{"compound": "Ag3FS", "space_group": "R3, rhombohedral", "method": "HSE06 + spin-orbit coupling", "undoped Seebeck coefficient with scattering by density of states (900 K) [μV/K]": -790}
{"compound": "Ca3MgO4", "space_group": "Cmmm, orthorhombic", "method": "r²SCAN", "highest phonon frequency [cm-1]": 608, "highest longitudinal phonon frequency at gamma [cm-1]": 608, "mean phonon frequency [cm-1]": 306, "Debye temperature of the mean phonon frequency [K]": 587, "widest phonon gap [cm-1]": 0, "zero point energy [meV/atom]": 56.9}
{"compound": "InAl3Te4", "space_group": "P63mc", "system": "at 300 K", "method": "r2SCAN+rVV10", "lattice thermal conductivity [W/(m K)]": 9.3, "isotopically pure lattice thermal conductivity [W/(m K)]": 10, "lattice thermal conductivity in 100 nm grains [W/(m K)]": 5.3, "lattice thermal diffusivity [mm²/s]": 7.8, "isochoric heat capacity [MJ/(m³ K)]": 1.20, "heat capacity weighted anharmonic linewidth percent of frequency": 0.64}
{"compound": "AlCa3N3", "space_group": "P21/c, monoclinic", "system": "hole-type charge carriers", "method": "HSE06 + spin-orbit coupling", "Seebeck coefficient at 300 K (doping 1e+18 per cm³) [μV/K]": 740, "Seebeck coefficient at 300 K (doping 1e+19 per cm³) [μV/K]": 542, "Seebeck coefficient at 300 K (doping 1e+20 per cm³) [μV/K]": 344, "Seebeck coefficient at 300 K (doping 1e+21 per cm³) [μV/K]": 152}
{"compound": "Ba3NaNbO6", "space_group": "R-3c, rhombohedral", "method": "r²SCAN", "mean phonon frequency (Na) [cm-1]": 203, "mean phonon frequency (Ba) [cm-1]": 106, "mean phonon frequency (Nb) [cm-1]": 243, "mean phonon frequency (O) [cm-1]": 346}
{"compound": "In2TeS4", "space_group": "I4/m", "system": "at 300 K", "method": "r2SCAN+rVV10", "cubic forces at classical thermal displacements percent of harmonic": 18, "four phonon percent of heat carrying phonons scattering": 10, "tunnelling percent of conductivity": 3}
{"compound": "YZrO3", "space_group": "C2", "method": "r²SCAN", "hole Frohlich coupling": 5.23, "mean longitudinal polar phonon [meV]": 60}
{"compound": "Gd2Si2O7", "space_group": "P41212", "system": "at 600 K", "method": "r²SCAN", "cubic forces at classical thermal displacements percent of harmonic": 19, "four phonon percent of heat carrying phonons scattering": 8, "tunnelling percent of conductivity": 23}
{"compound": "9R-barium manganese trioxide", "system": "temp. 300 K", "method": "r2SCAN+U", "median free path (heat carriers) [nm]": 37, "median speed (heat carriers) [km/s]": 2.8, "median lifetime (heat carriers) [ps]": 12}
{"compound": "FLa3N4Si", "space_group": "Pnma, orthorhombic", "method": "r²SCAN", "electron Frohlich coupling": 2.40, "electron polaron binding [meV]": 140, "electron polaron mass [m_e]": 2.5, "hole Frohlich coupling": 2.80, "hole polaron binding [meV]": 164, "hole polaron mass [m_e]": 3.7}
{"compound": "Cr2Se4V", "space_group": "C2/m, monoclinic", "system": "temp. 300 K", "method": "r²SCAN", "frequency below which heat is carried (50%) [cm-1]": 66, "frequency below which heat is carried (90%) [cm-1]": 136}
{"compound": "NiMnTeO6", "space_group": "P42nm", "method": "r2SCAN+U and HSE06", "elastic constant (C11) [GPa]": 269, "elastic constant (C12) [GPa]": 182, "elastic constant (C13) [GPa]": 139, "elastic constant (C33) [GPa]": 425, "elastic constant (C44) [GPa]": 115, "elastic constant (C66) [GPa]": 198}
{"compound": "Cr4CuFeS4Se4", "space_group": "F-43m, cubic", "method": "r²SCAN", "mean phonon frequency [cm-1]": 209, "Debye temperature of the mean phonon frequency [K]": 401, "widest phonon gap [cm-1]": 24, "zero point energy [meV/atom]": 38.9, "isochoric specific heat at 298 K [J/(g K)]": 0.412}
{"compound": "CoF12P2", "space_group": "P-1, triclinic", "method": "r2SCAN+U+rVV10 and HSE06", "electronic permittivity": 2.03, "ionic permittivity": 2.19, "refractive index": 1.42, "birefringence": 0.012, "reflectance below the gap": 0.030, "electronic polarisability [Å³ per formula unit]": 9.98}
{"compound": "InS6Sc3", "space_group": "R3, rhombohedral", "system": "free carriers (electrons)", "method": "HSE06 + spin-orbit coupling", "highest power factor over relaxation time (300 K) [×10¹⁰ W/(m K² s)]": 18, "highest power factor over relaxation time (600 K) [×10¹⁰ W/(m K² s)]": 36, "highest power factor over relaxation time (900 K) [×10¹⁰ W/(m K² s)]": 45}
{"compound": "NaSCN", "space_group": "Pnma", "method": "r²SCAN", "mean on site force constant (Na) [N/m]": 37, "mean on site force constant (C) [N/m]": 752, "mean on site force constant (N) [N/m]": 581, "mean on site force constant (S) [N/m]": 222}